DFT results

| Compound | Space group | Case | Functional | Remark | Result |
|---|---|---|---|---|---|
| chlorinated monoclinic HfO2(-111), with 9.2 Cl per nm² | - | reaction Hf(SCH3)4* → Hf vacancy + Hf(SCH3)4(g) at a top Hf atom (originally bonded to 4 O and 3 Cl), 1.31 nm² cell | ωB97M-V//r2SCAN+rVV10 | not checked against measurements; includes the strain of a crowded layer; may include a rearrangement of the surface | desorption energy of the volatile etch product 3.25 eV |
| NiAl | Pm-3m | Cr migration by the vacancy mechanism, on Ni's site, paired with a vacancy of Ni, rich limits set by the pure elements or spontaneous vacancies, ignoring other compounds | optB86b-vdW on r2SCAN geometries | the same calculation in r2SCAN missed its lab check; an upper bound; diffusion in real samples may be far faster | Q with thermal equilibrium vacancies (Ni-rich limit) 3.54 eV; Q with thermal equilibrium vacancies (Al-rich limit) 2.48 eV |
| stepped Ru(10-15) with an adsorbed layer of atomic H | - | 9.9 × 10¹⁴ H atoms/cm² | rev-vdW-DF2 | this method missed its lab check on pure metals | average adsorption energy per H atom with respect to ½ H<sub>2</sub>(g), negative for exothermic adsorption -0.59 eV |
| a-SiO<sub>2</sub> with 4.1 surface OH sites per nm² | - | band of the Si-O stretch of OH bonded to Ru and Si (one mode per cell) at the reacting site before the step O-H* + O-Ru(EtCp)* → (O)2Ru* + EtCpH (earlier: Ru(EtCp)(dmpd) binds at O-H and loses dmpd as Hdmpd; dmpd = 2,4-dimethylpentadienyl), slab model with a cell area of 1.5 nm² | r2SCAN+rVV10 | one small patch, and a learned potential made the glass | avg. bond length (stretching bonds) 1.656 Å; Cartesian force constant of the bonded pair projected onto the bond axis 21.2 eV/Å²; contrib. of named motion to band 72 % |